Computed values

According to r²SCAN, N on O's site in amorphous In-Zn oxide (In:Zn = 2:1) (charge 0, with N bonded to Zn at 1.91 Å, In at 2.11 Å, In at 2.12 Å) (remark: a learned potential made the glass) has a Bader charge of that N of -1.10 e. At the TASK level, an O vacancy near the interface of amorphous Al2O3 on amorphous InGaZnO4 (3.2 Å into the amorphous Al2O3 from interface 1, at a site bonded to 4 Al) (remark: one site in one model; shallow levels aren't counted; the defect moves or rebonds away from this site; a lower structure may be missing) shows a stable charge across the gap of amorphous InGaZnO4 of 2 e. According to HSE06, W on Mo's site in free-standing monolayer MoSSe (Janus 2H) (remark: such sites, shapes and spins missed their lab check) has a net spin moment (charge 0) of 0.0 μB, a distance from the W atom to its nearest neighbour, S (charge 0) of 2.39 Å and a Bader charge of the W atom (charge 0) of 1.36 e. At the HSE06 level, Zr on the Si site (Zr_Si) in beta-silicon nitride (#176) (charge -1, spin 1/2, about Cs symmetry, nucleus: Si with 4 N at 1.67 to 1.76 Å, 2.93 Å from the atom with the most spin, mean of 2 alike) (remark: the isotropic part lacks core polarization) shows a principal ²⁹Si hyperfine value (smallest in size) of 2.41 MHz, a principal ²⁹Si hyperfine value (middle in size) of 2.77 MHz and a principal ²⁹Si hyperfine value (largest in size) of -9.38 MHz. At the HISS level, Rh on the Al site (Rh_Al) in alpha-aluminium oxide (#167) (μ_tot(q = +2) = 2 μB, μ_tot(q = +1) = 1 μB) (remark: such barriers missed their lab check, and real ones can be far lower) shows a classical capture barrier from the configuration-coordinate curves (hole capture at charge +1) of 0.06 eV and a Marcus capture barrier (hole capture at charge +1) of 0.06 eV. At the r2SCAN + T-matrix level, Bi at the Al position in 2H-aluminum nitride (neutral charge state) (remark: not checked against measurements) shows a resonant phonon-scattering frequency of 2.3 THz. According to transition-state theory on r2SCAN+rVV10, bis(ethylcyclopentadienyl)ruthenium adsorbed on a full inhibitor layer of acetylacetone (enol) (bound by Hacac → C5H7O2* + ½ H2; 2.7 per nm²) on clean Co(0001) (A = 1.47 nm² per cell) (remark: not checked against measurements; with estimated vibrations) has a Arrhenius activation energy of molecular desorption (250 °C) of 0.66 eV, a log10 of the prefactor of molecular desorption in s⁻¹ (250 °C) of 18.2, a log10 of the rate constant of molecular desorption in s⁻¹ (150 °C) of 10.3, a log10 of the rate constant of molecular desorption in s⁻¹ (250 °C) of 11.9 and a log10 of the rate constant of molecular desorption in s⁻¹ (350 °C) of 12.9. According to r2SCAN+rVV10//rev-vdW-DF2, the dissociation of adsorbed CH3C(CH2)OH into adsorbed CH3C(CH)OH and H on Mo(110) (remark: the same calculation in rev-vdW-DF2 missed its lab check) has an activation barrier from the adsorbed reactant of 0.45 eV and an energy of the transition state relative to the gas-phase reactant of -1.66 eV. At the PBE0-D3(BJ) level, the gas-phase reaction GaMe3(OH2) → GaMe3 + H2O (remark: this method missed its lab check) shows a bond dissociation enthalpy at 298 K of 35.5 kJ/mol and a reaction entropy at 298 K and 1 bar of 125 J/(mol K). According to ωB97M-V//ωB97X-D3(BJ), the gas-phase dissociation Zr(OMe)3(SMe)⁺ → Zr(OMe)3 + SMe⁺ (remark: not checked against measurements) has a dissociation energy at 0 K of 4.92 eV. According to HSE06, near-interface V_O, monoclinic ZrO2(001) on amorphous SiO2 (0.2 Å into the monoclinic ZrO2 from interface 1, total charge +1, reaction: H in the O vacancy → the vacancy + H on a nearby anion) (remark: one path at one site in one model; a route with other bond changes is lower; not checked against measurements) has a forward barrier of 2.44 eV and a reverse barrier of 0.64 eV. At the r2SCAN+rVV10 level, the reaction Ru(C6H6)(chd) → C12H13Ru* + H* (by C-H scission; Ru(C6H6)(chd) = (benzene)(1,3-cyclohexadiene)ruthenium) on W native oxide, modeled as a-WO3 with 4.1 OH/nm² (A = 1.46 nm² per cell) (remark: this method missed its lab check on barriers; a lower path may exist; one patch of a glass that a learned potential made) shows an activation barrier (from the adsorbed state) of 1.51 eV and a transition-state energy (relative to the separated reactants) of 0.52 eV.